Computed values

pristine ruthenium (0001) substrate, surface Ru atom (bonded to H and 9 Ru, and to Si of the adsorbate; 0.1 Å above the adsorbate-free surface's top heavy atom; one of 3 alike) beside the adsorbed product of the step SiH3* → SiH2* + H* (earlier: SiH4 dissociates at its bond to H), coverage = 0.99/nm2
functional: r2SCAN on r2SCAN+rVV10 geometries
remark: the product may have lower forms
ground-state q_Bader(Ru): -0.19 e
final-state Bader charge of Ru, including the core-hole charge: -0.47 e